Simulation summary

PBE+D3(BJ) run on trigonal HfZr2Se6 (P-3m1), neutral vacancy on the Zr sublattice, 36-site supercell, all Δμ = 0 relative to the elemental phases finished: formation energy = 7.17 eV
PBE+D3(BJ) run on trigonal ordered W0.75Mo0.25S0.5Se1.5 (P3m1), neutral S antisite on the Se site (site 3 of 6), 36-site supercell, all Δμ = 0 relative to the elemental phases finished: formation energy = -0.62 eV
GGA-PBEsol run on rhombohedral ordered AlP0.5As0.5 (R3m), neutral Al antisite on the P site, +1% equibiaxial strain in (0001) ∥ cubic {111}, supercell size: 64 atoms, pure elemental reservoirs finished: formation energy = 3.97 eV
optB88-vdW run on orthorhombic MgZnSiO4 (Imma), neutral vacancy on the Si sublattice, 28-site supercell, all Δμ = 0 relative to the elemental phases (remark: doubtful: it includes the strain energy of another functional's geometry) finished: formation energy = 12.33 eV
r²SCAN run on Y3Au3Sb4 (I-43d), neutral Y vacancy, 40-atom cell, from the pure elements finished: formation energy = 4.58 eV
MACE-MPA-0 (machine-learned potential) run on YSc2InN4 (I-4m2), neutral Sc vacancy (site 1 of 2), under +2.25% of biaxial strain in the (001) plane, 32-atom cell, from the pure elements finished: formation energy = 7.56 eV
GGA-PBE run on ZnO, neutral vacancy on the Zn sublattice, 36-atom simulation cell, Zn-rich chemical potentials (remark: doubtful: it includes the strain energy of another functional's geometry) finished: formation energy = 5.87 eV
optB86b-vdW run on hexagonal NbWS4 (P-6m2), neutral W antisite on the Nb site, 24-site supercell, all Δμ = 0 relative to the elemental phases (remark: doubtful: it includes the strain energy of another functional's geometry) finished: formation energy = 0.57 eV
PBE+D3(BJ) run on 2H-TaS2 (P63/mmc), neutral interstitial H atom, 24-atom simulation cell, Ta-rich chemical potentials finished: formation energy = -0.53 eV
MACE-MPA-0 (machine-learned potential) run on Cd2SeSO8 (Pm), neutral Cd vacancy (site 2 of 2), 24-atom cell, from the pure elements finished: formation energy = 5.67 eV
PET-OMat-S (machine-learned potential) run on CsCl-type CoFe, neutral interstitial B atom, 32-atom simulation cell, Co-rich chemical potentials finished: formation energy = 1.13 eV
PET-OMAD-S (machine-learned potential) run on Ga2CO (P3m1), neutral Li interstitial, 36-atom cell, from the pure elements finished: formation energy = -0.52 eV
AM05 run on monoclinic TiWTaC3 (Pm), neutral vacancy on the Ta sublattice (site 1 of 2), 24-site supercell, all Δμ = 0 relative to the elemental phases (remark: doubtful: it includes the strain energy of another functional's geometry) finished: formation energy = 5.05 eV
MACE-MPA-0 (machine-learned potential) run on tetragonal ordered Ge0.5Si0.5O2 (P-421m), neutral vacancy on the Ge sublattice, 24-site supercell, all Δμ = 0 relative to the elemental phases finished: formation energy = 10.45 eV
LDA run on monoclinic TaNbO5 (Pm), neutral vacancy on the O sublattice (next to 2 Nb), 28-site supercell, all Δμ = 0 relative to the elemental phases finished: formation energy = 5.36 eV
GGA-PBE run on orthorhombic ordered In0.5Al0.5As (Ima2), neutral Al antisite on the In site (site 1 of 2), 32-site supercell, all Δμ = 0 relative to the elemental phases finished: formation energy = -0.47 eV
GGA-PBE run on TiCrN2 (P4/mmm), neutral N vacancy (next to 2 Cr and 4 Ti), 32-atom cell, from the pure elements finished: formation energy = 1.98 eV
PET-OMat-S (machine-learned potential) run on hexagonal close-packed Y, neutral native Y interstitial, 36-site supercell, all Δμ = 0 relative to the elemental phases finished: formation energy = 2.58 eV
SevenNet-0 (machine-learned potential) run on A15 Nb3Ge (Pm-3n), neutral Nb antisite on the Ge site, 32-atom simulation cell, Ge-rich chemical potentials finished: formation energy = 2.30 eV
PET-OMat-S (machine-learned potential) run on tetragonal ordered MgSn0.5Si0.5N2 (I-4), neutral vacancy on the Si sublattice, 32-site supercell, all Δμ = 0 relative to the elemental phases finished: formation energy = 11.32 eV
PET-MAD-S 1.6 (machine-learned potential) run on ZrSnSe4 (C2/m), neutral Sn-on-Zr antisite, 36-atom cell, from the pure elements (remark: doubtful: it includes the strain energy of another functional's geometry) finished: formation energy = 3.50 eV
r2SCAN+rVV10 run on Ge2SbAlTe5 (P3m1), neutral Li interstitial, 36-atom cell, from the pure elements (remark: doubtful: it includes the strain energy of another functional's geometry) finished: formation energy = -1.14 eV
GGA-PBE run on tetragonal CuZn2InSe4 (I-42m), neutral vacancy on the Zn sublattice, 32-site supercell, all Δμ = 0 relative to the elemental phases (remark: doubtful: it includes the strain energy of another functional's geometry) finished: formation energy = 1.63 eV
MACE-MPA-0 (machine-learned potential) run on orthorhombic LaTaO4, neutral vacancy on the O sublattice (site 2 of 4), 24-site supercell, all Δμ = 0 relative to the elemental phases finished: formation energy = 6.43 eV
GGA-PBEsol run on monoclinic ordered Ta0.5Nb0.5P2 (Cm), neutral P antisite on the Ta site, 36-site supercell, all Δμ = 0 relative to the elemental phases finished: formation energy = 4.21 eV
SevenNet-0 (machine-learned potential) run on tetragonal ordered LuSi2Ta0.5Nb0.5O8 (P-4m2), neutral vacancy on the Si sublattice (site 1 of 3), 24-site supercell, all Δμ = 0 relative to the elemental phases finished: formation energy = 10.02 eV
SevenNet-0+D3(BJ) (machine-learned potential) run on demicheleite-(Br) (BiSBr), neutral vacancy on the S sublattice, 24-site supercell, all Δμ = 0 relative to the elemental phases finished: formation energy = 1.72 eV
SevenNet-0 (machine-learned potential) run on monoclinic MgHfTa2O8 (C2), neutral vacancy on the O sublattice (site 2 of 4), 24-site supercell, all Δμ = 0 relative to the elemental phases finished: formation energy = 6.16 eV
MACE-MPA-0 (machine-learned potential) run on trigonal CoPtNi (P3m1), neutral vacancy on the Ni sublattice, 27-site supercell, all Δμ = 0 relative to the elemental phases finished: formation energy = 1.53 eV
GGA-PBE run on ScCu2InO4 (P2/m), neutral In-on-Cu antisite (site 2 of 2), 32-atom cell, from the pure elements finished: formation energy = 0.51 eV
GGA-PBEsol run on ordered W0.5Mo0.5Se2, neutral vacancy on the Mo sublattice in a sheet, 36-site supercell, all Δμ = 0 relative to the elemental phases finished: formation energy = 6.09 eV
GGA-PBE run on CuPt-ordered GaAs0.5Sb0.5, neutral vacancy on the Sb sublattice, 28-site supercell, all Δμ = 0 relative to the elemental phases (remark: doubtful: it includes the strain energy of another functional's geometry) finished: formation energy = 1.65 eV